First-principles data

According to r2SCAN, TlCu6O8Cl in Fm-3m has a states at Fermi level with spin-orbit coupling of 0.15 per eV per atom.
According to r2SCAN, SrPd4Sn6 in I-42m has a states at Fermi level with spin-orbit coupling of 0.46 per eV per atom.
At the r2SCAN level, rhombohedral Be9HfMo2 in #166 shows a states at Fermi level with spin-orbit coupling of 0.09 per eV per atom.
At the r2SCAN level, HfMnP in Pnma shows a states at Fermi level with spin-orbit coupling of 0.22 per eV per atom and a cohesive energy with spin-orbit coupling of 5.26 eV/atom.
At the r2SCAN+rVV10 level, monoclinic AlAsBa2Sb in #11 shows a states at Fermi level with spin-orbit coupling of 0.36 per eV per atom.
At the r2SCAN level, rhombohedral Au4LaMgZn2 in #166 shows a states at Fermi level with spin-orbit coupling of 0.42 per eV per atom.
According to r2SCAN, Y7Ru2Bi2 in Imm2 has a states at Fermi level with spin-orbit coupling of 0.59 per eV per atom.
According to r2SCAN, Ta3Ru in Pm-3n has a states at Fermi level with spin-orbit coupling of 0.66 per eV per atom and a cohesive energy with spin-orbit coupling of 7.46 eV/atom.
At the r2SCAN level, tetragonal Mn4NbTa5 in #123 shows a states at Fermi level with spin-orbit coupling of 0.39 per eV per atom and a cohesive energy with spin-orbit coupling of 5.77 eV/atom.
At the r2SCAN level, hexagonal Se6Ta3V in #182 shows a states at Fermi level with spin-orbit coupling of 0.17 per eV per atom.
According to r2SCAN, monoclinic AuCa3 in #11 has a states at Fermi level with spin-orbit coupling of 0.82 per eV per atom.
According to r2SCAN, HfTi3C2Sb2 in P3m1 has a states at Fermi level with spin-orbit coupling of 0.63 per eV per atom.
According to r2SCAN, orthorhombic AuMg2Pt5 in #55 has a states at Fermi level with spin-orbit coupling of 0.83 per eV per atom.
At the r2SCAN level, tetragonal CuNb2Sb3 in #115 shows a states at Fermi level with spin-orbit coupling of 0.55 per eV per atom.
At the r2SCAN+rVV10 level, tetragonal Bi2CLa2Sc2 in #139 shows a states at Fermi level with spin-orbit coupling of 0.61 per eV per atom.
At the r2SCAN level, orthorhombic Ir3La4Pd in #25 shows a states at Fermi level with spin-orbit coupling of 0.38 per eV per atom.
According to r2SCAN+U, cubic double perovskite strontium chromium rhenium oxide has a states at Fermi level with spin-orbit coupling of 0.27 per eV per atom.
At the r2SCAN level, tetragonal Au3Ba2In4Sb in #115 shows a states at Fermi level with spin-orbit coupling of 0.40 per eV per atom.
According to r2SCAN+rVV10, orthorhombic Ba3Pd4Sb4 in #47 has a states at Fermi level with spin-orbit coupling of 0.30 per eV per atom.
At the r2SCAN level, tetragonal CoIr9Nb2 in #123 shows a states at Fermi level with spin-orbit coupling of 0.63 per eV per atom and a cohesive energy with spin-orbit coupling of 6.65 eV/atom.
At the r2SCAN level, Cs2RbOs3O12 in R-3m shows a states at Fermi level with spin-orbit coupling of 0.15 per eV per atom.
At the r2SCAN+rVV10 level, rhombohedral InPo in #160 shows a states at Fermi level with spin-orbit coupling of 0.018 per eV per atom.
At the r2SCAN level, tetragonal AuMg3Rh2 in #123 shows a states at Fermi level with spin-orbit coupling of 0.30 per eV per atom.
According to r2SCAN, monoclinic CuFeHf4P2 in #6 has a states at Fermi level with spin-orbit coupling of 0.49 per eV per atom and a cohesive energy with spin-orbit coupling of 5.74 eV/atom.
At the r2SCAN level, tetragonal Cu4PdPt4 in #139 shows a states at Fermi level with spin-orbit coupling of 0.61 per eV per atom.
According to r2SCAN, monoclinic AgAuO4Pd2 in #10 has a states at Fermi level with spin-orbit coupling of 0.07 per eV per atom.
According to r2SCAN, hP6-tungsten diboride has a states at Fermi level with spin-orbit coupling of 0.11 per eV per atom and a cohesive energy with spin-orbit coupling of 7.02 eV/atom.
At the r2SCAN level, Au8ZnIn2 in Immm shows a states at Fermi level with spin-orbit coupling of 0.29 per eV per atom.
At the r2SCAN level, triclinic Au7NiZn4 in #2 shows a states at Fermi level with spin-orbit coupling of 0.29 per eV per atom.
At the r2SCAN level, ErPt2Sn in P63/mmc shows a states at Fermi level with spin-orbit coupling of 0.42 per eV per atom.
According to r2SCAN, hexagonal Hf6IrSb2 in #189 has a states at Fermi level with spin-orbit coupling of 0.50 per eV per atom.
At the r2SCAN level, orthorhombic Th2S3 (thorium sesquisulfide) in #62 shows a states at Fermi level with spin-orbit coupling of 0.43 per eV per atom.